First-principles data

crystal  space group  case  functional  remark  result
h-BN  -  C incorporated on the B sublattice neighboring C incorporated on the B sublattice, at the measured lattice, charge +1, C2v symmetry, atom: the other of the defect's two C, with 3 N as neighbours  r2SCAN  -  single-atom (Einstein) wavenumber (stiffest axis, with all other atoms held) 1171 cm-1; single-atom (Einstein) wavenumber (middle axis, with all other atoms held) 1162 cm-1; single-atom (Einstein) wavenumber (softest axis, with all other atoms held) 438 cm-1
θ-Al2O3  C2/m  vacancy of O next to interstitial H, charge +1, at a 3-fold site of O, Cs symmetry, atom: the defect's H, with 3 Al as neighbours  r2SCAN  the H fills the vacancy  single-atom (Einstein) wavenumber (stiffest axis, with all other atoms held) 1522 cm-1; single-atom (Einstein) wavenumber (middle axis, with all other atoms held) 884 cm-1; single-atom (Einstein) wavenumber (softest axis, with all other atoms held) 870 cm-1
wurtzite AlN  P63mc  C incorporated on the N sublattice neighboring C incorporated on the N sublattice, charge +4, Cs symmetry, atom: the other of the defect's two C, with 1 C and 3 Al as neighbours  r2SCAN  -  single-atom (Einstein) wavenumber (stiffest axis, with all other atoms held) 1321 cm-1; single-atom (Einstein) wavenumber (middle axis, with all other atoms held) 442 cm-1; single-atom (Einstein) wavenumber (softest axis, with all other atoms held) 420 cm-1
4H-SiC  -  S incorporated on the C sublattice neighboring a C vacancy, 4H polytype, charge 0, C1 symmetry, atom: the defect's S, with 4 Si as neighbours  r2SCAN  the structure may be metastable in r2SCAN  single-atom (Einstein) wavenumber (stiffest axis, with all other atoms held) 421 cm-1; single-atom (Einstein) wavenumber (middle axis, with all other atoms held) 407 cm-1; single-atom (Einstein) wavenumber (softest axis, with all other atoms held) 319 cm-1
zinc-blende GaAs  F-43m  C incorporated on the As sublattice neighboring Ga on the As site, charge +1, Cs symmetry, atom: the defect's C, with 4 Ga as neighbours  r2SCAN  the structure may be metastable in r2SCAN; the ground state's spin is unsure  single-atom (Einstein) wavenumber (stiffest axis, with all other atoms held) 557 cm-1; single-atom (Einstein) wavenumber (middle axis, with all other atoms held) 551 cm-1; single-atom (Einstein) wavenumber (softest axis, with all other atoms held) 526 cm-1
monoclinic ZrO2  P21/c  Cl incorporated on the O sublattice neighboring Sc incorporated on the Zr sublattice, charge +2, at a 3-fold site of O, C1 symmetry, atom: the defect's Cl, with 1 O, 1 Sc and 2 Zr as neighbours  PBEsol at r2SCAN's lattice  -  single-atom (Einstein) wavenumber (stiffest axis, with all other atoms held) 326 cm-1
2H-WS2  P63/mmc  Mo on W's site next to interstitial H, 2H polytype, at the measured lattice, charge +1, Cs symmetry, atom: the defect's H, with 3 W as neighbours  r2SCAN  -  single-atom (Einstein) wavenumber (stiffest axis, with all other atoms held) 1587 cm-1; single-atom (Einstein) wavenumber (middle axis, with all other atoms held) 1581 cm-1; single-atom (Einstein) wavenumber (softest axis, with all other atoms held) 732 cm-1